Calculated properties

- Ti4Co3Ir (space group R-3m): r2SCAN Ti 3d electron count per atom (filled states) 2.9, barycentre of the filled part of the Ti 3d band referenced to the Fermi energy -2.46 eV, Co 3d electron count per atom (filled states) 7.8, barycentre of the filled part of the Co 3d band referenced to the Fermi energy -2.63 eV, Ir 5d electron count per atom (filled states) 7.9, barycentre of the filled part of the Ir 5d band referenced to the Fermi energy -3.98 eV